Computed values

r2SCAN gives Mo<sub>2</sub>IrB<sub>2</sub> [Immm] an electronic density of states at the Fermi level N(E<sub>F</sub>) of 0.45 per eV per atom.
r2SCAN gives Pt<sub>5</sub>AlSb [P4/mmm] an electronic density of states at the Fermi level N(E<sub>F</sub>) of 0.16 per eV per atom.
r2SCAN gives YRh2Zn [P4/mmm] an electronic density of states at the Fermi level N(E<sub>F</sub>) of 0.38 per eV per atom.
r2SCAN gives V<sub>4</sub>Cr<sub>2</sub>Mn<sub>3</sub> [P-3m1] an electronic density of states at the Fermi level N(E<sub>F</sub>) of 0.42 per eV per atom.
r2SCAN+rVV10 predicts that K<sub>6</sub>ZnBi<sub>5</sub> [Pmmn] has an electronic density of states at the Fermi level N(E<sub>F</sub>) of 0.21 per eV per atom.
r2SCAN predicts that Ca<sub>2</sub>MgZn<sub>4</sub>Ge<sub>3</sub> [P-4m2] has an electronic density of states at the Fermi level N(E<sub>F</sub>) of 0.20 per eV per atom.
r2SCAN predicts that Pd<sub>6</sub>GeBi [P4/mmm] has an electronic density of states at the Fermi level N(E<sub>F</sub>) of 0.38 per eV per atom.
r2SCAN gives Nb<sub>3</sub>CuN [Cmcm] an electronic density of states at the Fermi level N(E<sub>F</sub>) of 0.65 per eV per atom.
r2SCAN predicts that SrMg<sub>3</sub>Zn<sub>2</sub> [C2/m] has an electronic density of states at the Fermi level N(E<sub>F</sub>) of 0.54 per eV per atom.
r2SCAN predicts that WNiRh<sub>2</sub> [I4/mmm] has an electronic density of states at the Fermi level N(E<sub>F</sub>) of 0.83 per eV per atom.
r2SCAN predicts that Ba2Pt6SnSb [C2/m] has an electronic density of states at the Fermi level N(E<sub>F</sub>) of 0.39 per eV per atom.
r2SCAN gives ScZrPt2Sn2 [R3m] an electronic density of states at the Fermi level N(E<sub>F</sub>) of 0.53 per eV per atom.